{"formula": "Pr₃SbSe₃", "sg": "R3c, #161", "case": "pair: Sb Se", "xc": "PET-OMat, in a cluster expansion on structures that the potential relaxed and DFT didn't", "share of antisites at 1000 K by a learned potential's cluster expansion [%]": 75, "ordering energy by a learned potential's cluster expansion [meV per atom]": 3}